DFT results

Sr$_{2}$BiNbO$_{6}$ in C2/m
functional: MACE-MPA-0 (machine-learned potential)
remark: without LO-TO splitting
top zone-centre optical mode: 687 cm-1

La$_{2}$CoPtC in P4/mmm
functional: HSE06 hybrid DFT
remark: without LO-TO splitting
top zone-centre optical mode: 763 cm-1

C$_{5}$H$_{5}$Br$_{2}$N in Pca2$_{1}$, at 3 GPa
functional: r2SCAN+D3(BJ)
remark: without LO-TO splitting
top zone-centre optical mode: 3243 cm-1

Ag$_{2}$Te$_{3}$ in R-3m
functional: rVV10
remark: without LO-TO splitting
top zone-centre optical mode: 118 cm-1